Simulation summary

compound, space group, system, functional, result
Ba4Ti2PtO10, Cmce, "V substituting for Ti, 1 in 4", DFT (PBE), cell length a 5.821 Å; cell parameter along the b axis 13.43 Å; lattice parameter c 13.27 Å; mean distance between the dopant and its 5 nearest neighbours 1.922 Å; atomic volume change ΔΩ/Ω0 -0.423 %
PW(112̄0), P6̄m2, 6.4-Å-thick slab, MACE-MPA-0 (machine-learned potential), surface energy per unit area 2.2 J/m²
AlAs₃Ga₂(010), Cm, 18.1-Å-thick slab, DFT (PBEsol), IP 5.0 eV
Ag₄O₃S₅Si₂Zn₂, P1, -, DFT (PBEsol), CBM effective mass 0.26 m_e
HfZr2AlC4, Pmmm, "neutral C vacancy (next to 2 Al, 2 Hf and 2 Zr), 32-atom cell, from the pure elements", r2SCAN meta-GGA, formation enthalpy -1.2 eV
Si₈TiV₂Zr, C222, -, AM05, average volume per atom 14 Å³/atom
PtSi₂Ti(010), Pmc2₁, 9.4-Å-thick slab, DFT (PBE), average nearest-neighbour interatomic distance 2.420 Å; slab thickness between the outermost nuclei 8.818 Å; smallest interatomic separation 2.356 Å
CGeSi₂(112̄0), P3m1, 10.3-Å-thick slab, PET-OMat-S (machine-learned potential), surface energy per unit area 0.2 J/m²